Computed values

[HSE06-D3(BJ)//r2SCAN+rVV10 with a CCSD(T) cluster correction] α-quartz SiO2(10-10) with a vicinal silanol density of 7.6 nm⁻², etch step (*O)3Si(OH) + HF(g) → (*O)2SiF(OH) + *OH (HF breaking the Si-O back bond), cell area 1.31 nm² (remark: not checked against measurements): adsorption energy ΔE_ads of the unreacted species (more negative = more strongly bound) = -0.63 eV
[r2SCAN+rVV10] H-covered Si(100)-(2×1) at 1 ML (one H per dimer atom), reaction Si-H* + Co(iPr-amd)2 → Si-Co(iPr-amd)* + HiPr-amd (ligand exchange on a hydrogen-ended surface; iPr-amd = N,N'-diisopropylacetamidinato), 1.18 nm² supercell (remark: not checked against measurements; a structure isn't fully relaxed): E_ads of the unreacted molecule (negative = bound) = -0.80 eV, E(separated products) − E(separated reactants) = 0.51 eV, energy of reaction from isolated reactants to isolated products, at the best site identified = 0.05 eV, ΔE_rxn from the separated reactants to the adsorbed products, prior to desorption = -1.05 eV